DFT results

Calculations on oxygen vacancy near the a-Al2O3/a-In3GaZn2O8 interface (a-Al2O3 side, 1.4 Å from interface 2, site with 3 Al nearest neighbors) with r2SCAN meta-GGA (remark: one site in one model; one charge is only metastable; a nearby site is lower; a lower state of another sort isn't counted; includes a wider rearrangement of the stack; not converged with the cell's size; a lower structure may be missing; the same calculation in HSE06 missed its lab check) yield a transition level above valence band of amorphous In3GaZn2O8 (+2/+1) of 2.51 eV.